Simulation summary

| crystal | symmetry | case | functional | remark | result |
|---|---|---|---|---|---|
| tetragonal strontium titanate | #140 | Pd substitutional on Ti (Pd_Ti), net spin 0 μB at charge 0 and 1 μB at charge -1 | HISS | depends on the cell's size; may include a distortion of the host itself; such barriers missed their lab check, and real ones can be far lower | Marcus-theory energy barrier to electron capture, initial charge 0 0.00 eV; classical activation energy for hole capture at charge -1, from the CC diagram 0.33 eV; Marcus barrier for hole capture in charge state -1 0.25 eV |
| bixbyite indium oxide | #206 | Ga-N pair (Ga_In–N_O), charge +3, spin 1, on the In site with 6 O at a mean 2.19 Å, about C1 symmetry, nucleus: Ga with 4 O at 1.89 to 1.97 Å and 1 N at 2.06 Å, part of the defect, 2.06 Å from the atom with the most spin | DD-PBE0 on HSE06 geometries | the ground state is unsure | ⁶⁹Ga quadrupolar coupling constant C_Q 50.7 MHz; spin density integrated over the atom's Voronoi cell 0.044 electrons |
| Co substituting for Ti at the (113) twin boundary in C54 TiSi2 | - | 1.4 solute atoms per nm², with a the shortest axis and c the longest | PBEsol | not checked against measurements | ΔE_seg, most stable site, referenced to the like site in bulk TiSi2 (negative for binding) -1.72 eV |
| amorphous mixed oxide of indium, gallium and zinc in the atomic proportions 5:1:6 | - | O atom (bonded to 2 In, 1 Ga and 1 Zn at 1.84 to 2.52 Å), defect-free, quenched sample 7 | r2SCAN with semicore states | such values missed their lab check; a learned potential made the glass | nuclear quadrupole coupling constant C_Q of ¹⁷O 3.18 MHz |
| gas-phase ion-pair formation e⁻ + MnCp(CO)2(PH3) → MnCp(CO)2⁻ + PH3⁺ + e⁻ | - | - | ωB97M-V//ωB97X-D3(BJ) | not checked against measurements; the double hybrid and the other functionals disagree | thermochemical onset at 0 K 10.00 eV |
| Ir(111) surface with a quarter monolayer of fcc-hollow O ((2×2) ordered) after taking up 15.7 F per nm² | - | reaction F(g) → F(surface), 1.02 nm² cell | r2SCAN+rVV10 | this method missed its lab check; a rebuilt layer, which a real surface needn't reach | average reaction energy from zero to this coverage -3.07 eV |
| 4H-silicon carbide | - | F-vacancy pair (F_C–Va_C), on the quasi-cubic site of C and the quasi-cubic site of C, net spin 0 μB at charge +3 and 1 μB at charge +2, in a metastable form at charge +3 | r2SCAN | such barriers missed their lab check, and real ones can be far lower | Marcus-theory energy barrier to electron capture, initial charge +3 1.21 eV; classical activation energy for hole capture at charge +2, from the CC diagram 0.00 eV; Marcus barrier for hole capture in charge state +2 0.00 eV |
| rock-salt magnesium oxide | - | B-Na pair (B_Mg–Na_Mg), charge -1, spin 1/2, about Cs symmetry, nucleus: O with 1 B at 1.57 Å and 5 Mg at 2.08 to 2.32 Å, 1.57 Å from the atom with the most spin | r2SCAN on HSE06 geometries | - | eQV_zz/h at the ¹⁷O nucleus -4.20 MHz; spin density integrated over the atom's Voronoi cell 0.041 electrons |